Simulation summary

According to r2SCAN+rVV10, Cs2NH2(201) (No. 5) has a work function of 1.89 eV.
According to DFT (r2SCAN), the (211) surface of ZrFe4P2 (P42/mnm) has a work function of 4.31 eV.
According to DFT (r2SCAN), RhMg2N2(110) (No. 139) has a work function of 3.96 eV.
At the DFT (r2SCAN) level, Zr13Lu6N20(0001) (No. 166) shows a work function of 7.17 eV.
According to DFT (r2SCAN), the (100) surface of Ta4C5 (I4/m) has a work function of 4.69 eV.
According to DFT (r2SCAN), W3TiHf2(0001) (No. 194) has a work function of 2.82 eV.
According to DFT (r2SCAN), the (20-1) surface of FeCr2S4 (C2/m) has a work function of 5.02 eV.
At the r2SCAN+rVV10 level, BiLa2(110) (No. 139) shows a work function of 3.07 eV.